Computed values

Sn2Pb3S5 [Immm]
functional: AM05
ΔHf: -0.44 eV atom⁻¹